DFT results

a Σ11(113) grain boundary in Ir with H in hole 1 and H in hole 2 and O for its roomy atom and Si for its tight atom, in a 2-fold cell by PET-MAD (a learned potential, grain ang: 16, relaxed ang: 11) → segregation energy per defect -0.463 eV, boundary energy -0.749 J/m², excess volume 1.55 Å
Cu Σ7(123) GB + S_i (site 1) by PET-MAD (a learned potential) → segregation energy per defect -0.662 eV, boundary energy 0.481 J/m², excess volume 0.863 Å
Σ9(114) boundary in tungsten with carbon occupying interstice 1 in a simulation cell 2 times the base size by r2SCAN (our DFT code, relaxing) → segregation energy per defect -3.05 eV, boundary energy 1.50 J/m², excess volume 0.383 Å
Σ3(112) boundary in molybdenum containing an interstitial sulfur impurity at site 1 by PET-MAD (a learned potential) → segregation energy per defect -1.23 eV, boundary energy -1.03 J/m², excess volume 1.06 Å
Σ11(113) grain boundary in Cu with C at interstitial site 1 (2-fold supercell) by LDA (Quantum ESPRESSO, on a learned potential's structure, mesh ang: 32) → segregation energy per defect -0.937 eV, boundary energy -0.343 J/m²
a Σ9(114) grain boundary in Mo with C in hole 1 and C in hole 2 and C for its tight atom by PET-MAD (a learned potential) → segregation energy per defect -1.47 eV, boundary energy -1.50 J/m², excess volume 1.16 Å
Σ3(111) boundary in molybdenum containing an interstitial oxygen impurity at site 1 by PET-MAD (a learned potential) → segregation energy per defect -2.36 eV, boundary energy -0.399 J/m², excess volume 0.385 Å
(10-11) grain boundary in ruthenium doped interstitially with oxygen at position 3 by PET-MAD (a learned potential) → segregation energy per defect -0.449 eV, excess volume 0.558 Å
Σ5(310) grain boundary in tungsten with silicon segregated to interstitial site 1 by PET-MAD (a learned potential) → segregation energy per defect -2.04 eV, excess volume 0.800 Å
a Σ3 twist (110) grain boundary in Cu with its tight atom taken out, in a 2-fold cell by PET-MAD (a learned potential) → segregation energy per defect -0.73 eV, boundary energy 0.895 J/m², excess volume 0.229 Å
Ru (10-13) GB with S_i (site 1) + O_Ru (loose site) by PET-MAD (a learned potential) → segregation energy per defect -1.08 eV, boundary energy -0.931 J/m², excess volume 0.876 Å
(10-14) grain boundary in ruthenium doped interstitially with sulfur at position 1 by PET-MAD (a learned potential) → segregation energy per defect -1.72 eV, boundary energy 0.553 J/m², excess volume 0.551 Å
Σ7(123) grain boundary in Mo with C in hole 1 and C in hole 3 and C for its roomy atom and S for its tight atom by PET-MAD (a learned potential) → segregation energy per defect -0.959 eV, excess volume 1.74 Å
W Σ7(123) GB + F_i (site 1) by LDA (VASP, on a learned potential's structure) → segregation energy per defect -3.03 eV
a (11-24) grain boundary in Ru with B in hole 1 and B in hole 2 by PET-MAD (a learned potential) → segregation energy per defect -2.31 eV, boundary energy -0.593 J/m², excess volume 0.514 Å
ruthenium (10-12) grain boundary containing interstitial sulfur (site 1) and interstitial carbon (site 3) by PET-MAD (a learned potential, grain ang: 16, relaxed ang: 12) → segregation energy per defect -0.651 eV, excess volume 1.00 Å
Σ9(221) boundary in iridium with one hydrogen atom in each of interstices 1 and 3 by r2SCAN → segregation energy per defect -0.572 eV, excess volume 0.472 Å
a Σ7(123) grain boundary in Mo with its roomy atom taken out and its tight atom taken out by PET-MAD (a learned potential) → segregation energy per defect -2.64 eV, boundary energy 1.76 J/m², excess volume 0.127 Å
(10-14) grain boundary in ruthenium doped interstitially with carbon at position 1 by PET-MAD (a learned potential) → segregation energy per defect -1.26 eV, excess volume 0.354 Å
N-doped Co Σ5(210) GB (tight-site substitution, 4× cell) by PET-OMATPES (a learned potential) → segregation energy per defect 0.103 eV, boundary energy 1.53 J/m², excess volume 0.339 Å
Cu Σ19(331) GB with Si_i at site 1 by r2SCAN (our DFT code, relaxing) → segregation energy per defect -0.0944 eV, boundary energy 0.812 J/m², excess volume 1.10 Å, specific resistance 0.5264 fΩ m²
a Σ3(112) grain boundary in Mo with O in hole 1 and S for its tight atom by r2SCAN → segregation energy per defect -1.66 eV, excess volume 1.70 Å, specific resistance 2.040 fΩ m²
a (11-21) grain boundary in Ru with its tight atom taken out by PET-MAD (a learned potential) → segregation energy per defect -0.846 eV, boundary energy 1.76 J/m², excess volume 0.410 Å
a Σ5(310) grain boundary in Cu with S in hole 1 and O in hole 3 by PET-MAD (a learned potential, grain ang: 18, relaxed ang: 12) → segregation energy per defect -1.10 eV, boundary energy -0.804 J/m², excess volume 1.37 Å
a Σ13(134) grain boundary in Cu with O in hole 1 by PET-MAD (a learned potential, grain ang: 18, relaxed ang: 13) → segregation energy per defect -0.98 eV, excess volume 0.466 Å
a Σ11(113) grain boundary in Ir with P for its roomy atom by r2SCAN → segregation energy per defect -1.67 eV, boundary energy -1.58 J/m², excess volume 1.30 Å, specific resistance 1.305 fΩ m²
Σ13(510) grain boundary in Mo with O in hole 1 and C in hole 2 and C in hole 3 by PET-MAD (a learned potential) → segregation energy per defect -1.20 eV, boundary energy -0.587 J/m², excess volume 0.792 Å
Σ3(111) boundary in iridium containing an interstitial sulfur impurity at site 1 by PET-MAD (a learned potential) → segregation energy per defect -0.599 eV, boundary energy -1.43 J/m², excess volume 1.65 Å